Calculated properties

With r2SCAN meta-GGA, we obtain for Ca2Pt2In [C2/c] (+0.5% biaxial strain in the (100) plane) a longest distance from Ca to its first shell of neighbours of 3.768 Å and a strain normal to the (100) plane of -0.515 %.